Simulation summary

Calculations on the etch step (*Si)2(*SiCl)SiCl → the surface without it + SiCl2(g) (SiCl2 leaving, with its neighbour's Cl) on Si(100)-(2×1), with one Cl on each dimer atom (1.18 nm² cell) with transition-state theory on rev-vdW-DF2//r2SCAN+rVV10 (remark: r2SCAN+rVV10 missed its lab check on barriers; for the first to leave a perfect terrace; the products lie above the transition state) yield a base-10 logarithm of the rate constant over the barrier, in s⁻¹, at 25 °C of -59.4, a base-10 logarithm of the rate constant over the barrier, in s⁻¹, at 250 °C of -27.5 and a base-10 logarithm of the rate constant over the barrier, in s⁻¹, at 600 °C of -10.5.